DFT results

| Crystal | Case | Functional | Remark | Result |
|---|---|---|---|---|
| bare W(110) slab | reaction C4H11OSi* + H2O → SiMe3(OMe) + OH* at a full inhibitor layer of methoxytrimethylsilane (bound by SiMe3(OMe) → SiC4H11O* + ½ H2; 2.7 per nm²), cell footprint 1.48 nm² | r2SCAN+rVV10 | some of the layer's molecules broke further as it was packed | d_TS(H–C) of the bond formed in the reaction 1.41 angstrom; d_TS(O–H) of the bond cleaved in the reaction 1.20 angstrom; shorter of the two scissile carbon–tungsten bond distances at the transition state 2.39 angstrom; carbon–tungsten distance in the transition state for the longer of the two such bonds broken in the reaction 3.55 angstrom; d_TS(O–W) of the bond cleaved in the reaction 2.36 angstrom; TS imaginary frequency (lower bound) 1137 cm⁻¹ |
| initially clean Pd(110) after adsorption of 4.7 Cl atoms per nm² | reaction 1/2 Cl2(g) → Cl(surface), simulation cell with a 0.86 nm² cross-section parallel to the surface | rev-vdW-DF2//r2SCAN+rVV10 | r2SCAN+rVV10 missed its lab check; its electronic state is in doubt; r2SCAN+rVV10's magnetism here may be an artefact | mean differential reaction energy over the range from zero to this coverage -1.92 eV; average ΔE of reaction over the coverage range from 2.3 per nm² to the present coverage -1.89 eV |
| amorphous WO₃ with 4.1 OH/nm² (model of the native oxide on W) | reaction Ru(tmm)(CO)3 → Ru(tmm)(CO)2* + CO (Ru(tmm)(CO)3 = tricarbonyl(trimethylenemethane)ruthenium) at a full inhibitor layer of acetic acid (bound by AcOH + OH* → C2H3O2* + H2O; 3.4 per nm²), less one molecule per cell,, cell footprint 1.46 nm² | HSE06-D3(BJ)//r2SCAN+rVV10 | not checked against measurements; one patch of a glass that a learned potential made; the separated products may be too high | ΔE_rxn (separated reactants → separated products) 0.83 eV |
| bilayer model 2 of a-HfO₂ on top of a-SiO₂ | model's 14 O atoms bonded to four Hf in the amorphous HfO2 in a stack | PBEsol on HSE06 geometries | atoms' shifts narrowly missed their lab check; one small model of the interface | mean initial-state O 1s BE shift vs. the mean line inside the a-HfO₂ 0.17 eV; minimum O 1s binding-energy shift in the initial-state approximation, referenced to the mean line inside the amorphous HfO₂ layer -0.16 eV; maximum initial-state O 1s binding energy minus the corresponding average inside the amorphous HfO₂ 0.61 eV |